| Formula | Space group | Case | Functional | Result |
|---|---|---|---|---|
| ReHf2B2 | P4/mbm, no. 127 | - | DFT (r2SCAN) | formation energy from the elements -0.8 eV per atom |
| Cd3HgSe4 | P-4m2, no. 115 | temperature: 300 | r2SCAN+rVV10 | Γ_4ph/Γ_total of heat-carrying phonons (r2SCAN+vdW, 300 K) 35 %; cutoff MFP giving half of the total lattice thermal conductivity at 300 K by the BTE with the r2SCAN meta-GGA 7.2 nm |